1. polar Pca2₁ ZrO2 containing Be on 3.12% of cation sites together with compensating O-site vacancies on 1.56% of O sites, Zr31BeO63 SQS (one configuration), (001) film strained biaxially by +2%, collective polarization reversal with role reversal of polar and spacer layers: r²SCAN+rVV10 (remark: not checked against measurements) total energy change on polarization reversal with the dopant configuration frozen 4.6 meV per formula unit, switched charge density along c divided by two (P_s) 38.5 μC cm⁻²
2. polar orthorhombic (Pca21) HfO2 with N on 1.56% of the anion sites and F on 1.56% of the anion sites, unclamped Hf32O62NF supercell, homogeneous polarization inversion that interconverts the polar and nonpolar layers: DFT (LDA) (remark: not checked against measurements) total energy change on polarization reversal with the dopant configuration frozen 27.5 meV per formula unit, switched charge density along c divided by two (P_s) 55.9 μC cm⁻²
3. cation–anion codoped Pca2₁ Hf0.5Zr0.5O2 (La on 6.25% of cation sites, H on 3.12% of anion sites), mechanically free, single SQS configuration Hf15Zr15La2O62H2, uniform polarization flip, spacer layers turn polar and polar layers turn into spacers: r²SCAN+rVV10 (remark: not checked against measurements) total energy change on polarization reversal with the dopant configuration frozen 34.8 meV per formula unit, switched charge density along c divided by two (P_s) 50.2 μC cm⁻²
4. Sr- and Mo-codoped o-ZrO2 (Pca2₁), Sr at 6.25% and Mo at 6.25% of the cation sublattice, unstressed, one Zr28Sr2Mo2O64 SQS, uniform polarization inversion, polar → tetragonal → reversed polar: r²SCAN+rVV10 (remark: not checked against measurements) total energy change on polarization reversal with the dopant configuration frozen -11.7 meV per formula unit, switched charge density along c divided by two (P_s) 49.4 μC cm⁻²